DFT results

crystal	symmetry	system	method	mean atomic volume [Å³/atom]
GeSe$_6$Sn$_2$	C2/m, monoclinic	-	CHGNet 0.3.0+D3(BJ) (machine-learned potential)	23.7
GeNi$_3$PdSi$_3$	Pm, monoclinic	-0.75% (100) biaxial strain	PBE	13.3